DFT results

O2 on clean monoclinic HfO2(001) (undissociated, 0.95 molecules/nm²) was studied in r2SCAN+rVV10 (remark: the surface is metastable, as it has a lower form), where its surface preparation energy (distortion to the adsorption geometry) equals 1.85 eV, its adsorbate strain energy (distortion/interaction analysis) equals 1.22 eV, its adsorbate-surface interaction energy relative to the deformed fragments equals -3.39 eV, its E_ads,nl (nonlocal dispersion part of the adsorption energy) equals -0.20 eV, its zero-point vibrational energy difference upon adsorption equals 0.08 eV and its highest harmonic vibrational frequency of the adsorbate equals 941 cm^-1. the gas-phase reaction SiH3(OtBu) → SiH2 + tBuOH was studied in r2SCAN-D4//PBE0-D3(BJ) (remark: not checked against measurements), where its reaction enthalpy ΔHr at T = 298 K equals 328.0 kJ/mol.